Relaxed structures from a DFT study of these cases:
- bis(ethylcyclopentadienyl)ruthenium adsorbed on a full inhibitor layer of p-toluidine (bound by toluidine → C7H8N* + ½ H2; 5.6 per nm²) on bare TiN(100)
- the reaction Ru(EtCp)2 → C14H17Ru* + H* (by C-H scission, on the surface's metal atoms; Ru(EtCp)2 = bis(ethylcyclopentadienyl)ruthenium) at a full inhibitor layer of p-toluidine (bound by toluidine → C7H8N* + ½ H2; 5.6 per nm²) on bare TiN(100)
- the reaction [C7H8N]* + Ru(EtCp)2 → EtCp* + [C7H8N]Ru(EtCp) (Ru(EtCp)2 = bis(ethylcyclopentadienyl)ruthenium) at a full inhibitor layer of p-toluidine (bound by toluidine → C7H8N* + ½ H2; 5.6 per nm²) on bare TiN(100)
- bis(ethylcyclopentadienyl)ruthenium adsorbed on a full inhibitor layer of p-toluidine (bound by toluidine → C7H8N* + ½ H2; 5.6 per nm²), less one molecule per cell, on bare TiN(100)
- the reaction Ru(EtCp)2 → C14H17Ru* + H* (by C-H scission, on the surface's metal atoms; Ru(EtCp)2 = bis(ethylcyclopentadienyl)ruthenium) at a full inhibitor layer of p-toluidine (bound by toluidine → C7H8N* + ½ H2; 5.6 per nm²), less one molecule per cell, on bare TiN(100)
- the reaction [C7H8N]* + Ru(EtCp)2 → EtCp* + [C7H8N]Ru(EtCp) (Ru(EtCp)2 = bis(ethylcyclopentadienyl)ruthenium) at a full inhibitor layer of p-toluidine (bound by toluidine → C7H8N* + ½ H2; 5.6 per nm²), less one molecule per cell, on bare TiN(100)

They can include metastable forms and reference structures, such as a clean host or a free molecule. Learned potentials proposed many of the starting structures, and made any amorphous part.

A slab (C70H80N90Ti80), relaxed in r2SCAN+rVV10 with the first 80 atoms held:
320
Lattice="13.3585 0 0 0 13.3585 0 0 0 27.5" pbc="T T F"
N 0 0 6
N 6.679 0 6
Ti 4.676 0.668 6
Ti 11.355 0.668 6
N 2.672 1.336 6
N 9.351 1.336 6
Ti 0.668 2.004 6
Ti 7.347 2.004 6
N 5.343 2.672 6
N 12.023 2.672 6
Ti 3.34 3.34 6
Ti 10.019 3.34 6
N 1.336 4.008 6
N 8.015 4.008 6
Ti 6.011 4.676 6
Ti 12.691 4.676 6
N 4.008 5.343 6
N 10.687 5.343 6
Ti 2.004 6.011 6
Ti 8.683 6.011 6
N 0 6.679 6
N 6.679 6.679 6
Ti 4.676 7.347 6
Ti 11.355 7.347 6
N 2.672 8.015 6
N 9.351 8.015 6
Ti 0.668 8.683 6
Ti 7.347 8.683 6
N 5.343 9.351 6
N 12.023 9.351 6
Ti 3.34 10.019 6
Ti 10.019 10.019 6
N 1.336 10.687 6
N 8.015 10.687 6
Ti 6.011 11.355 6
Ti 12.691 11.355 6
N 4.008 12.023 6
N 10.687 12.023 6
Ti 2.004 12.691 6
Ti 8.683 12.691 6
Ti 0 0 8.112
Ti 6.679 0 8.112
N 4.676 0.668 8.112
N 11.355 0.668 8.112
Ti 2.672 1.336 8.112
Ti 9.351 1.336 8.112
N 0.668 2.004 8.112
N 7.347 2.004 8.112
Ti 5.343 2.672 8.112
Ti 12.023 2.672 8.112
N 3.34 3.34 8.112
N 10.019 3.34 8.112
Ti 1.336 4.008 8.112
Ti 8.015 4.008 8.112
N 6.011 4.676 8.112
N 12.691 4.676 8.112
Ti 4.008 5.343 8.112
Ti 10.687 5.343 8.112
N 2.004 6.011 8.112
N 8.683 6.011 8.112
Ti 0 6.679 8.112
Ti 6.679 6.679 8.112
N 4.676 7.347 8.112
N 11.355 7.347 8.112
Ti 2.672 8.015 8.112
Ti 9.351 8.015 8.112
N 0.668 8.683 8.112
N 7.347 8.683 8.112
Ti 5.343 9.351 8.112
Ti 12.023 9.351 8.112
N 3.34 10.019 8.112
N 10.019 10.019 8.112
Ti 1.336 10.687 8.112
Ti 8.015 10.687 8.112
N 6.011 11.355 8.112
N 12.691 11.355 8.112
Ti 4.008 12.023 8.112
Ti 10.687 12.023 8.112
N 2.004 12.691 8.112
N 8.683 12.691 8.112
N -0.001 0 10.237
Ti 4.685 0.664 10.237
Ti 11.351 0.658 10.238
N 9.351 1.337 10.237
Ti 0.659 2.007 10.227
Ti 7.35 2.013 10.227
N 5.343 2.672 10.237
Ti 3.336 3.33 10.238
Ti 10.028 3.336 10.237
N 1.336 4.009 10.237
Ti 6.003 4.679 10.227
Ti 12.693 4.684 10.227
N 10.686 5.344 10.237
Ti 2.013 6.008 10.237
Ti 8.68 6.001 10.237
N 6.679 6.68 10.237
Ti 4.678 7.356 10.227
Ti 11.346 7.351 10.226
N 2.671 8.016 10.237
Ti 0.664 8.673 10.238
Ti 7.357 8.679 10.237
N 12.023 9.352 10.237
Ti 3.331 10.022 10.227
Ti 10.021 10.028 10.227
N 8.014 10.687 10.237
Ti 6.008 11.345 10.238
Ti 12.7 11.351 10.237
N 4.008 12.023 10.237
Ti 2.006 12.699 10.227
Ti 8.675 12.694 10.226
N 6.677 -0.001 10.255
N 2.674 1.337 10.255
N 12.02 2.671 10.255
N 8.017 4.009 10.255
N 4.005 5.342 10.255
N 0.002 6.68 10.255
N 9.349 8.014 10.255
N 5.346 9.352 10.255
N 1.334 10.686 10.255
N 10.689 12.024 10.255
Ti 9.36 1.337 12.227
Ti 5.337 2.666 12.227
Ti 1.344 4.009 12.227
Ti 10.68 5.338 12.227
Ti 6.688 6.68 12.227
Ti 2.665 8.009 12.227
Ti 12.031 9.352 12.227
Ti 8.008 10.681 12.227
Ti 4.016 12.024 12.227
Ti 13.352 13.353 12.227
N 11.348 0.649 12.347
N 4.694 0.662 12.347
N 0.656 2.011 12.297
N 7.348 2.018 12.297
N 3.333 3.321 12.347
N 10.037 3.334 12.347
N 6 4.682 12.297
N 12.692 4.689 12.297
N 2.022 6.006 12.347
N 8.676 5.993 12.347
N 4.677 7.361 12.297
N 11.343 7.354 12.297
N 0.661 8.664 12.347
N 7.366 8.677 12.347
N 3.328 10.026 12.297
N 10.02 10.033 12.297
N 6.005 11.336 12.347
N 12.709 11.349 12.347
N 2.005 12.704 12.297
N 8.671 12.698 12.297
Ti 6.693 0.022 12.554
Ti 2.646 1.337 12.554
Ti 12.036 2.694 12.553
Ti 7.989 4.01 12.556
Ti 4.021 5.366 12.554
Ti 13.333 6.681 12.554
Ti 9.364 8.038 12.554
Ti 5.318 9.352 12.554
Ti 1.35 10.709 12.553
Ti 10.661 12.024 12.555
N 6.956 0.051 14.495
N 2.465 1.146 14.495
N 12.297 2.723 14.495
N 7.809 3.819 14.495
N 4.284 5.395 14.495
N 13.151 6.49 14.495
N 9.626 8.066 14.494
N 5.138 9.16 14.495
N 1.612 10.738 14.495
N 10.48 11.832 14.495
H 2.505 0.156 14.737
H 10.147 1.155 14.708
H 5.009 1.926 14.703
H 13.066 2.098 14.735
H 7.847 2.83 14.735
H 2.132 3.828 14.704
H 10.351 4.598 14.707
H 5.052 4.77 14.737
H 13.189 5.5 14.735
H 7.476 6.501 14.708
H 2.337 7.269 14.703
H 10.395 7.442 14.734
H 5.176 8.171 14.736
H 12.819 9.172 14.709
H 7.68 9.94 14.705
H 2.381 10.114 14.735
H 10.52 10.843 14.736
H 4.806 11.842 14.705
H 13.021 12.61 14.705
H 7.723 12.785 14.737
C 10.073 0.596 15.639
C 6.505 0.674 15.639
C 5.5 1.651 15.635
C 2.237 1.879 15.638
C 2.058 3.27 15.635
C 11.847 3.344 15.639
C 10.842 4.321 15.638
C 7.581 4.552 15.64
C 7.402 5.942 15.638
C 3.833 6.018 15.638
C 2.827 6.994 15.635
C 12.923 7.222 15.64
C 12.745 8.613 15.639
C 9.177 8.688 15.638
C 8.171 9.665 15.636
C 4.91 9.894 15.639
C 4.731 11.284 15.637
C 1.162 11.36 15.638
C 0.155 12.336 15.636
C 10.252 12.564 15.64
H 12.3 0.295 16.793
C 9.893 1.286 16.829
C 5.054 2.211 16.823
H 9.747 2.356 16.797
H 4.286 2.97 16.789
C 1.877 3.962 16.823
C 10.398 4.879 16.827
H 1.731 5.032 16.79
H 9.63 5.638 16.796
C 7.222 6.633 16.827
C 2.382 7.555 16.822
H 7.076 7.703 16.795
H 1.613 8.313 16.788
C 12.567 9.303 16.829
C 7.727 10.225 16.824
H 12.424 10.373 16.798
H 6.96 10.985 16.791
C 4.55 11.975 16.825
C 13.07 12.896 16.825
H 4.404 13.045 16.792
H 2.345 0.163 16.913
C 7.037 0.309 16.887
C 2.21 1.234 16.885
H 13.158 2.227 16.911
H 7.688 2.833 16.913
C 12.381 2.977 16.885
C 7.553 3.905 16.886
H 5.142 4.903 16.915
H 13.028 5.502 16.911
C 4.366 5.654 16.886
C 12.895 6.574 16.885
H 10.486 7.571 16.912
H 5.017 8.176 16.914
C 9.71 8.322 16.885
C 4.883 9.248 16.886
H 2.474 10.246 16.912
H 10.361 10.845 16.912
C 1.697 10.996 16.885
C 10.225 11.916 16.886
H 7.813 12.916 16.915
C 9.888 0.641 18.066
C 6.58 0.872 18.062
C 5.571 1.83 18.062
C 2.034 1.937 18.061
C 1.873 3.319 18.062
C 11.926 3.538 18.062
C 10.916 4.496 18.065
C 7.378 4.606 18.063
C 7.217 5.989 18.065
C 3.908 6.216 18.061
C 2.899 7.174 18.061
C 12.72 7.275 18.063
C 12.562 8.657 18.066
C 9.253 8.884 18.062
C 8.245 9.842 18.063
C 4.707 9.95 18.062
C 4.545 11.332 18.063
C 1.242 11.559 18.061
C 0.231 12.516 18.063
C 10.05 12.617 18.063
H 7.028 0.565 19.002
H 2.01 1.393 19.001
H 12.376 3.23 19.001
H 7.354 4.062 19.002
H 4.357 5.91 19.001
H 12.696 6.729 19.001
H 9.703 8.577 19.001
H 4.682 9.406 19.001
H 1.692 11.253 19
H 10.028 12.072 19.002
H 12.801 0.813 19.18
H 9.04 2.265 19.187
H 4.777 3.485 19.176
H 1.027 4.947 19.178
H 10.12 6.147 19.183
H 6.391 7.628 19.181
H 2.113 8.831 19.176
H 11.719 10.283 19.189
H 7.474 11.504 19.181
H 3.714 12.968 19.178
C 9.688 1.399 19.342
C 5.084 2.45 19.336
C 1.671 4.079 19.337
C 10.43 5.112 19.341
C 7.015 6.747 19.342
C 2.41 7.793 19.335
C 12.367 9.417 19.343
C 7.76 10.461 19.338
C 4.344 12.091 19.339
C 13.105 13.135 19.338
H 10.634 1.777 19.741
H 4.215 1.919 19.737
H 2.617 4.455 19.737
H 9.564 4.578 19.743
H 1.534 7.268 19.729
H 13.316 9.796 19.734
H 6.88 9.944 19.731
H 5.293 12.45 19.748
H 12.236 12.605 19.739
H 7.965 7.101 19.756
H 9.242 0.763 20.111
H 5.86 2.431 20.104
H 1.22 3.447 20.105
H 11.208 5.095 20.108
H 6.544 6.119 20.102
H 3.182 7.765 20.108
H 11.925 8.784 20.116
H 8.532 10.424 20.11
H 3.878 11.463 20.101
H 0.524 13.114 20.106

A slab (C77H90N89RuTi80), relaxed in r2SCAN+rVV10 with the first 80 atoms held:
337
Lattice="13.3585 0 0 0 13.3585 0 0 0 32.5" pbc="T T F"
N 0 0 6
N 6.679 0 6
Ti 4.676 0.668 6
Ti 11.355 0.668 6
N 2.672 1.336 6
N 9.351 1.336 6
Ti 0.668 2.004 6
Ti 7.347 2.004 6
N 5.343 2.672 6
N 12.023 2.672 6
Ti 3.34 3.34 6
Ti 10.019 3.34 6
N 1.336 4.008 6
N 8.015 4.008 6
Ti 6.011 4.676 6
Ti 12.691 4.676 6
N 4.008 5.343 6
N 10.687 5.343 6
Ti 2.004 6.011 6
Ti 8.683 6.011 6
N 0 6.679 6
N 6.679 6.679 6
Ti 4.676 7.347 6
Ti 11.355 7.347 6
N 2.672 8.015 6
N 9.351 8.015 6
Ti 0.668 8.683 6
Ti 7.347 8.683 6
N 5.343 9.351 6
N 12.023 9.351 6
Ti 3.34 10.019 6
Ti 10.019 10.019 6
N 1.336 10.687 6
N 8.015 10.687 6
Ti 6.011 11.355 6
Ti 12.691 11.355 6
N 4.008 12.023 6
N 10.687 12.023 6
Ti 2.004 12.691 6
Ti 8.683 12.691 6
Ti 0 0 8.112
Ti 6.679 0 8.112
N 4.676 0.668 8.112
N 11.355 0.668 8.112
Ti 2.672 1.336 8.112
Ti 9.351 1.336 8.112
N 0.668 2.004 8.112
N 7.347 2.004 8.112
Ti 5.343 2.672 8.112
Ti 12.023 2.672 8.112
N 3.34 3.34 8.112
N 10.019 3.34 8.112
Ti 1.336 4.008 8.112
Ti 8.015 4.008 8.112
N 6.011 4.676 8.112
N 12.691 4.676 8.112
Ti 4.008 5.343 8.112
Ti 10.687 5.343 8.112
N 2.004 6.011 8.112
N 8.683 6.011 8.112
Ti 0 6.679 8.112
Ti 6.679 6.679 8.112
N 4.676 7.347 8.112
N 11.355 7.347 8.112
Ti 2.672 8.015 8.112
Ti 9.351 8.015 8.112
N 0.668 8.683 8.112
N 7.347 8.683 8.112
Ti 5.343 9.351 8.112
Ti 12.023 9.351 8.112
N 3.34 10.019 8.112
N 10.019 10.019 8.112
Ti 1.336 10.687 8.112
Ti 8.015 10.687 8.112
N 6.011 11.355 8.112
N 12.691 11.355 8.112
Ti 4.008 12.023 8.112
Ti 10.687 12.023 8.112
N 2.004 12.691 8.112
N 8.683 12.691 8.112
Ti 11.348 0.65 10.246
Ti 4.679 0.668 10.236
N 9.35 1.337 10.243
Ti 0.661 2.003 10.227
Ti 7.351 2.022 10.236
N 5.342 2.672 10.237
Ti 3.337 3.327 10.239
Ti 10.037 3.331 10.237
N 1.338 4.006 10.238
Ti 5.997 4.678 10.224
Ti 12.693 4.671 10.226
N 10.689 5.342 10.236
Ti 2.007 6.011 10.241
Ti 8.671 5.966 10.221
N 6.679 6.679 10.228
Ti 11.394 7.337 10.214
Ti 4.676 7.353 10.228
N 2.672 8.017 10.24
N 9.352 8.012 10.243
Ti 0.67 8.687 10.24
Ti 7.312 8.693 10.214
N 12.024 9.351 10.237
Ti 3.339 10.02 10.236
Ti 10.036 10.054 10.22
N 8.015 10.687 10.234
Ti 12.705 11.346 10.244
Ti 6.008 11.355 10.233
N 4.006 12.025 10.237
Ti 2.004 12.697 10.231
Ti 8.667 12.698 10.225
N 13.356 13.356 10.24
N 6.676 0.005 10.254
N 2.672 1.336 10.257
N 12.021 2.665 10.256
N 8.018 4.001 10.255
N 4.003 5.343 10.257
N 0.011 6.677 10.256
N 5.338 9.357 10.253
N 1.338 10.687 10.26
N 10.687 12.026 10.264
Ti 9.355 1.338 12.24
Ti 5.339 2.668 12.232
Ti 1.345 4.006 12.229
Ti 10.693 5.339 12.228
Ti 6.679 6.689 12.218
Ti 2.678 8.013 12.238
Ti 9.359 8.011 12.206
Ti 12.028 9.344 12.236
Ti 8.007 10.676 12.22
Ti 4.012 12.024 12.229
Ti 13.346 13.348 12.232
N 4.68 0.667 12.335
N 0.657 2.006 12.293
N 7.348 2.03 12.326
N 6.005 4.683 12.287
N 12.694 4.682 12.301
N 2.025 6.001 12.35
N 8.693 6.006 12.329
N 4.681 7.372 12.301
N 11.338 7.355 12.328
N 0.669 8.672 12.339
N 7.368 8.674 12.339
N 3.336 10.024 12.326
N 10.015 9.993 12.33
N 6.01 11.347 12.332
N 2.003 12.703 12.31
N 8.663 12.699 12.295
N 11.345 0.643 12.356
N 3.334 3.323 12.354
N 10.039 3.335 12.35
N 12.703 11.346 12.358
Ti 6.682 0.027 12.539
Ti 8.004 4.033 12.547
Ti 4.033 5.365 12.535
Ti 13.331 6.685 12.534
Ti 10.639 12.003 12.541
Ti 2.642 1.334 12.573
Ti 12.036 2.688 12.556
Ti 5.348 9.363 12.57
Ti 1.346 10.705 12.58
H 7.923 6.722 14.316
N 6.813 0.095 14.479
N 2.431 1.167 14.523
H 5.025 2.165 14.538
N 12.301 2.674 14.491
N 7.852 4.045 14.523
N 4.372 5.46 14.472
N 13.202 6.55 14.485
H 2.321 7.206 14.526
H 12.554 9.187 14.544
N 5.356 9.283 14.522
N 1.577 10.739 14.528
N 10.321 11.752 14.493
H 2.206 3.854 14.636
H 4.649 11.891 14.574
H 10.171 1.071 14.678
H 13.037 2.007 14.721
H 10.539 4.717 14.721
H 5.153 4.867 14.746
H 10.361 10.765 14.732
H 12.934 12.547 14.682
H 2.43 0.182 14.784
H 0.049 5.599 14.79
H 5.557 8.33 14.823
H 2.359 10.136 14.781
H 7.462 12.737 14.799
H 7.775 3.099 14.895
C 7.796 6.349 15.325
C 5.513 1.918 15.48
C 7.754 4.959 15.546
C 3.945 6.207 15.545
C 2.879 7.115 15.455
C 12.427 8.643 15.481
C 4.71 11.404 15.544
C 9.952 0.533 15.599
C 6.401 0.835 15.56
C 2.223 1.942 15.646
C 2.094 3.339 15.588
C 11.892 3.306 15.644
C 12.808 7.296 15.566
C 5.125 10.068 15.632
C 0.043 12.288 15.63
C 10.006 12.487 15.614
C 10.972 4.361 15.653
C 1.074 11.336 15.664
H 7.924 8.314 16.152
C 7.831 7.254 16.374
H 4.415 3.419 16.528
H 1.54 8.413 16.483
H 11.845 10.416 16.518
C 5.121 2.605 16.62
C 2.395 7.758 16.583
C 12.064 9.361 16.613
H 4.15 13.183 16.568
H 12.109 0.215 16.739
H 9.715 2.334 16.721
C 1.941 4.09 16.744
H 1.851 5.165 16.665
C 4.448 12.15 16.679
C 6.838 0.471 16.844
C 9.76 1.253 16.768
C 10.582 4.95 16.845
H 9.94 5.817 16.812
C 4.53 6.037 16.813
C 12.9 12.839 16.799
C 2.155 1.351 16.921
H 13.145 2.106 16.9
C 12.403 2.891 16.884
C 7.656 4.545 16.89
H 5.373 5.367 16.907
C 12.835 6.727 16.853
C 5.296 9.543 16.925
H 9.733 10.77 16.889
C 1.573 10.984 16.932
C 9.77 11.855 16.852
H 7.469 12.956 16.936
H 2.207 0.273 17.002
H 13.152 5.697 16.954
H 5.612 8.513 17.023
H 2.389 10.277 16.992
H 7.628 3.484 17.105
C 7.775 6.832 17.703
C 2.939 7.54 17.85
C 5.591 2.258 17.886
C 7.647 5.461 17.929
C 4.027 6.672 17.932
C 12.06 8.778 17.879
C 9.655 0.623 18.011
C 6.453 1.167 17.97
C 1.915 3.502 18.009
C 12.471 7.448 17.97
C 4.586 11.618 17.962
C 9.642 12.588 18.02
C 2.02 2.114 18.068
C 11.978 3.461 18.067
C 11.04 4.489 18.081
C 5.035 10.301 18.055
C 1.036 11.515 18.09
C 0.019 12.465 18.055
H 8.829 8.415 18.68
C 7.921 7.819 18.819
H 6.823 0.844 18.937
H 4.816 4.01 18.86
H 7.589 5.096 18.95
H 4.497 6.489 18.896
H 12.516 6.97 18.943
H 7.088 8.527 18.865
H 11.19 10.479 18.871
H 4.247 0.128 18.96
H 1.973 1.609 19.029
H 12.405 3.112 19.003
H 1.126 5.211 19.048
H 1.324 8.409 18.966
H 5.176 9.855 19.036
H 1.426 11.187 19.048
H 9.497 12.067 18.961
H 12.566 0.764 19.146
H 8.91 2.31 19.109
C 5.186 3.016 19.114
C 2.398 8.238 19.058
C 11.707 9.551 19.114
C 1.751 4.336 19.244
H 10.217 6.111 19.23
H 2.871 9.218 19.185
C 4.229 12.419 19.177
C 9.516 1.415 19.274
C 12.839 13.079 19.311
C 10.586 5.095 19.374
H 7.009 11.375 19.499
H 3.218 12.179 19.521
H 10.489 1.757 19.639
H 2.714 4.714 19.605
H 4.385 2.503 19.658
H 12.604 9.823 19.682
H 11.935 12.568 19.661
H 6.029 3.122 19.803
H 9.774 4.512 19.824
H 7.988 7.32 19.787
H 11.073 8.962 19.783
H 2.586 7.662 19.966
H 4.903 12.212 20.012
H 9.056 0.82 20.066
H 1.3 3.761 20.055
H 11.4 5.121 20.104
H 0.216 13.035 20.118
C 7.454 11.463 20.48
H 5.478 7.807 20.57
H 8.7 9.608 20.644
H 3.97 10.014 21.144
C 8.353 10.532 21.082
H 6.646 0.052 21.245
C 7.271 12.543 21.399
H 4.758 5.589 21.456
C 5.594 7.591 21.635
H 6.62 7.235 21.771
H 3.579 6.824 21.917
C 4.611 6.494 22.051
C 4.536 9.937 22.061
Ru 6.567 10.702 22.321
C 5.399 8.851 22.415
C 8.733 11.024 22.372
C 8.058 12.273 22.561
H 10.726 10.745 23.029
H 4.741 6.235 23.103
H 9.732 9.305 23.095
C 4.548 10.893 23.122
H 4.001 11.824 23.145
C 9.724 10.381 23.291
H 8.123 12.903 23.434
C 5.938 9.144 23.709
C 5.417 10.401 24.144
H 6.621 8.512 24.26
C 9.466 10.639 24.769
H 9.507 11.705 24.999
H 8.478 10.274 25.055
H 5.641 10.895 25.078
H 10.214 10.14 25.388
